DFT results

scalar-relativistic CCSD(T) predicts that an isolated pair of neutral He and Re atoms (lowest electronic state found, relative to the separate atoms) (remark: not checked against measurements) has an E_int at R = 0.125 Å of 6317.6 eV, an E_int at R = 0.15 Å of 4512.7 eV, an E_int at R = 0.2 Å of 2499.1 eV, an E_int at R = 0.25 Å of 1516.2 eV, an E_int at R = 0.3 Å of 990.8 eV and an E_int at R = 0.35 Å of 680.4 eV. scalar-relativistic r2SCAN gives an isolated pair of neutral F and Ne atoms (lowest electronic state found, relative to the separate atoms) (remark: not checked against measurements) an E_int at R = 0.3 Å of 960.2 eV, an E_int at R = 0.35 Å of 663.3 eV, an E_int at R = 0.4 Å of 467.0 eV, an E_int at R = 0.45 Å of 332.6 eV, an E_int at R = 0.5 Å of 239.7 eV and an E_int at R = 0.6 Å of 129.6 eV. scalar-relativistic ωB97M-V predicts that an isolated neutral O–Pt atom pair (lowest-energy state found, with respect to the isolated atoms) (remark: not checked against measurements; lacks spin-orbit coupling, which matters here) has an E_int at R = 0.8 Å of 159.0 eV, an E_int at R = 0.9 Å of 91.66 eV, an E_int at R = 1 Å of 52.35 eV, an E_int at R = 1.1 Å of 28.53 eV, an E_int at R = 1.2 Å of 13.98 eV and an E_int at R = 1.3 Å of 5.276 eV. scalar-relativistic CCSD(T) predicts that an isolated pair of neutral Ne and As atoms (lowest electronic state found, relative to the separate atoms) (remark: not checked against measurements) has an E_int at R = 1 Å of 51.55 eV, an E_int at R = 1.1 Å of 32.10 eV, an E_int at R = 1.2 Å of 20.62 eV, an E_int at R = 1.3 Å of 13.72 eV, an E_int at R = 1.4 Å of 9.481 eV and an E_int at R = 1.5 Å of 6.818 eV. scalar-relativistic ωB97M-V gives an isolated pair of neutral Li and Sb atoms (lowest electronic state found, relative to the separate atoms) (remark: not checked against measurements) an E_int at R = 0.1 Å of 10194.9 eV, an E_int at R = 0.125 Å of 7035.9 eV, an E_int at R = 0.15 Å of 5133.1 eV, an E_int at R = 0.2 Å of 3058.5 eV, an E_int at R = 0.25 Å of 1959.4 eV and an E_int at R = 0.3 Å of 1300.2 eV. scalar-relativistic PBE0 gives an isolated pair of neutral Y and Ag atoms (lowest electronic state found, relative to the separate atoms) (remark: not checked against measurements) an E_int at R = 2.2 Å of 0.062 eV and an E_int at R = 2.4 Å of -0.939 eV. scalar-relativistic ωB97M-V predicts that an isolated neutral Ti–Ta atom pair (lowest-energy state found, with respect to the isolated atoms) (remark: not checked against measurements; lacks spin-orbit coupling, which matters here) has an E_int at R = 1 Å of 128.7 eV, an E_int at R = 1.1 Å of 78.57 eV, an E_int at R = 1.2 Å of 47.30 eV, an E_int at R = 1.3 Å of 27.79 eV, an E_int at R = 1.4 Å of 15.67 eV and an E_int at R = 1.5 Å of 8.251 eV. scalar-relativistic LDA predicts that an isolated neutral Fe–Ge atom pair (lowest-energy state found, with respect to the isolated atoms) (remark: not checked against measurements) has an E_int at R = 1.2 Å of 33.34 eV, an E_int at R = 1.3 Å of 19.48 eV, an E_int at R = 1.4 Å of 10.54 eV, an E_int at R = 1.5 Å of 4.883 eV, an E_int at R = 1.6 Å of 1.307 eV and an E_int at R = 1.8 Å of -2.408 eV. scalar-relativistic MP2 predicts that an isolated neutral Cl–Pb atom pair (lowest-energy state found, with respect to the isolated atoms) (remark: not checked against measurements; lacks spin-orbit coupling, which matters here) has an E_int at R = 1.6 Å of 12.10 eV, an E_int at R = 1.8 Å of 2.689 eV, an E_int at R = 2 Å of -1.547 eV and an E_int at R = 2.2 Å of -3.258 eV. scalar-relativistic ωB97M-V gives an isolated neutral B–Tc atom pair (lowest-energy state found, with respect to the isolated atoms) (remark: not checked against measurements) an E_int at R = 1.5 Å of -2.835 eV. scalar-relativistic Hartree-Fock gives an isolated neutral Si–Tl atom pair (lowest-energy state found, with respect to the isolated atoms) (remark: not checked against measurements; lacks spin-orbit coupling, which matters here) an E_int at R = 1 Å of 139.2 eV, an E_int at R = 1.1 Å of 89.49 eV, an E_int at R = 1.2 Å of 58.80 eV, an E_int at R = 1.3 Å of 39.30 eV, an E_int at R = 1.4 Å of 26.55 eV and an E_int at R = 1.5 Å of 18.01 eV. scalar-relativistic Hartree-Fock predicts that an isolated neutral Ne–Br atom pair (lowest-energy state found, with respect to the isolated atoms) (remark: not checked against measurements) has an E_int at R = 2.8 Å of 0.096 eV. scalar-relativistic MP2 gives an isolated neutral C–Ni atom pair (lowest-energy state found, with respect to the isolated atoms) (remark: not checked against measurements) an E_int at R = 0.1 Å of 11827.8 eV, an E_int at R = 0.125 Å of 8222.3 eV, an E_int at R = 0.15 Å of 5966.3 eV, an E_int at R = 0.2 Å of 3390.2 eV, an E_int at R = 0.25 Å of 2081.3 eV and an E_int at R = 0.3 Å of 1365.5 eV. scalar-relativistic CCSD(T) gives an isolated neutral S–Cl atom pair (lowest-energy state found, with respect to the isolated atoms) (remark: not checked against measurements) an E_int at R = 0.45 Å of 905.5 eV, an E_int at R = 0.5 Å of 674.5 eV, an E_int at R = 0.6 Å of 403.3 eV, an E_int at R = 0.7 Å of 260.9 eV, an E_int at R = 0.8 Å of 176.0 eV and an E_int at R = 0.9 Å of 117.5 eV. scalar-relativistic CCSD(T) predicts that a pair of neutral Au atoms in vacuum (lowest-energy state found, with respect to the isolated atoms) (remark: not checked against measurements) has an E_int at R = 1.4 Å of 63.25 eV, an E_int at R = 1.5 Å of 40.32 eV, an E_int at R = 1.6 Å of 25.20 eV, an E_int at R = 1.8 Å of 8.561 eV, an E_int at R = 2 Å of 1.455 eV and an E_int at R = 2.2 Å of -1.310 eV. scalar-relativistic ωB97M-V predicts that an isolated neutral Be–Ti atom pair (lowest-energy state found, with respect to the isolated atoms) (remark: not checked against measurements) has an E_int at R = 0.7 Å of 89.62 eV, an E_int at R = 0.8 Å of 53.91 eV, an E_int at R = 0.9 Å of 32.27 eV, an E_int at R = 1 Å of 19.62 eV, an E_int at R = 1.1 Å of 12.39 eV and an E_int at R = 1.2 Å of 8.283 eV.